DFT results

We ran PBEsol on a (001)-oriented slab of Pd (thickness: approx. 10 Å) and found that its work function is 5.21 eV.
We ran PBEsol on a (10-11)-oriented slab of Ni3S2 (about 8 Å thick, with vanadium in place of the outermost nickel) and found that its work function is 3.45 eV.
When the (11-20) Sn2AuPd2 surface (space group No. 156) (8.9 Å slab) is calculated with PBEsol, the work function is 4.63 eV.
We ran r2SCAN on the (11-20) VNbCO surface (space group No. 160) (6.1 Å slab) and found that its work function is 3.61 eV.
We ran PBE on the (100) FeNi3 surface (space group No. 59) (4.1 Å slab) and found that its work function is 4.92 eV.
We ran WC on the (001) Ta2TiSi6 surface (space group No. 21) (19.8 Å slab) and found that its work function is 4.04 eV.
We ran r2SCAN on the (100) surface of B19 TiPt (space group Pmma) (13.7 Å film) and found that its work function is 4.10 eV.
We ran PBEsol on the (100) HfCo2Si2 surface (space group No. 139) (3.7 Å slab) and found that its work function is 4.74 eV.
We ran r2SCAN+rVV10 on the (100) MnLaAs surface (space group No. 129) (4.0 Å slab) (remark: doubtful) and found that its work function is 2.79 eV.
We ran PBEsol on a (10-10)-oriented slab of GaTi2 (about 8 Å thick, with silver in place of the outermost gallium) and found that its work function is 3.70 eV.
We ran r2SCAN on the (10-10) CrMo3N4 surface (space group No. 164) (4.9 Å slab) (remark: doubtful) and found that its work function is 4.82 eV.
When the (100) TiNbO4 surface (space group No. 65) (13.2 Å slab) is calculated with PBE, the work function is 4.85 eV.